According to MACE-MPA-0 (machine-learned potential), tetragonal AgCo3 (I4/mmm) (remark: without LO-TO splitting) has a highest phonon wavenumber at q = 0 (without LO–TO splitting) of 224 cm⁻¹. At the MACE-MPA-0 (machine-learned potential) level, trigonal MnCdTe2 (P-3m1) (remark: without LO-TO splitting) shows a highest phonon wavenumber at q = 0 (without LO–TO splitting) of 136 cm⁻¹. According to DFT (PBE), monoclinic AlGaSb2 (Cm) (remark: without LO-TO splitting) has a highest phonon wavenumber at q = 0 (without LO–TO splitting) of 233 cm⁻¹. According to PET-OMat-S+D3(BJ) (machine-learned potential), InGaSe2 (Pm) (remark: without LO-TO splitting) has a highest phonon wavenumber at q = 0 (without LO–TO splitting) of 279 cm⁻¹. According to PET-MAD-S 1.6+D3(BJ) (machine-learned potential), InGa4As5 (I-4) (remark: without LO-TO splitting) has a highest phonon wavenumber at q = 0 (without LO–TO splitting) of 259 cm⁻¹. According to SevenNet-0 (machine-learned potential), TaVN2 (P-6m2) (remark: without LO-TO splitting) has a highest phonon wavenumber at q = 0 (without LO–TO splitting) of 494 cm⁻¹. According to PET-OMat-S (machine-learned potential), monoclinic NiPtGeSi (P2_1/m) (remark: without LO-TO splitting) has a highest phonon wavenumber at q = 0 (without LO–TO splitting) of 385 cm⁻¹. According to PET-OMat-S (machine-learned potential), tetragonal Ga2InPAs2 (I-4m2) (remark: without LO-TO splitting) has a highest phonon wavenumber at q = 0 (without LO–TO splitting) of 321 cm⁻¹. According to DFT (PBEsol), tetragonal NbTiCN (P4/mmm) (remark: without LO-TO splitting) has a highest phonon wavenumber at q = 0 (without LO–TO splitting) of 610 cm⁻¹. According to PET-MAD-S 1.6 (machine-learned potential), trigonal Zn2CdMgS4 (P3m1) (remark: without LO-TO splitting) has a highest phonon wavenumber at q = 0 (without LO–TO splitting) of 382 cm⁻¹. According to DFT (PBE), In3Ga2As3Sb2 (R3m) (remark: without LO-TO splitting) has a highest phonon wavenumber at q = 0 (without LO–TO splitting) of 238 cm⁻¹. According to DFT (PBEsol), trigonal VGaC2 (P3m1) (remark: without LO-TO splitting) has a highest phonon wavenumber at q = 0 (without LO–TO splitting) of 674 cm⁻¹.